Simulation summary

Within r2SCAN ΔSCF on r2SCAN+rVV10 geometries, a C atom (in C8H21N2Si; bonded to 3 H and C; one of 4 alike) of reacted SiH2(NEt2)2 (split into C8H21N2Si (on Cu and O) and H (on Cu)) on bare Cu2O(111) (coverage 0.81 per nm²) (remark: not checked against measurements; another termination may be more stable; the surface is metastable, as it has a lower form; includes a rearrangement of the slab; other products may be lower) is found to have a C 1s binding energy shift vs. C bonded to 3 H and C in gas-phase BDEAS of 0.34 eV, an initial-state part of the C 1s shift (relative to C bonded to 3 H and C in gaseous SiH2(NEt2)2) of 1.37 eV and a final-state (screening) part of the C 1s shift (relative to C bonded to 3 H and C in gaseous SiH2(NEt2)2) of -1.03 eV.
O bound to the Si vacancy in NiSi2 (nickel disilicide) (Fm-3m) was studied in RPBE on rescaled r2SCAN geometries (remark: not checked against measurements), where its log₁₀(N_vac/N_host) for a trapped O fraction of 0.5 at T = 100 °C equals -6.6, its log₁₀(N_vac/N_host) for a trapped O fraction of 0.5 at T = 400 °C equals -3.9 and its log₁₀(N_vac/N_host) for a trapped O fraction of 0.5 at T = 800 °C equals -2.7.
The etch step (*Si)(*SiH)2Si• + HBr(g) → (*Si)(*SiH)2SiBr + H(g) (the dangling bond taking Br from HBr) on Si(110) surface with each topmost Si atom bonded to one H atom (1.25 nm² cell) was studied in HSE06-D3(BJ)//r2SCAN+rVV10 with a ωB97M-V cluster correction (remark: not checked against measurements), where its adsorption energy E_ads before reaction (negative = exothermic) equals -0.15 eV, its ΔE (separated reactants → separated products) equals 0.16 eV, its reaction energy ΔE_r (free reactants to adsorbed products, desorption excluded) equals 0.16 eV and its energy required to desorb the volatile reaction product equals 0.00 eV.
the first transition state in the aqueous oxidation of the Si-Ge bond of SiH2-Ge on an edge of a ten-atom cage cut from silicon and capped with H, as on a (100) face, with Si elsewhere (a cluster model of SiGe) by HO2⁻ (3 further explicit waters, etchant at 1 mol/L, multistep oxidation; at this point: Si-O forms) was studied in ωB97M-V/SMD//B3LYP-D4, where its Wiberg bond order between the central Si and the leaving Ge equals 0.96, its central Si atomic charge (IAO) equals 0.38 e, its IAO charge on the leaving Ge equals -0.08 e and its Wiberg bond index (WBI) for the incipient Si–O bond equals 0.19.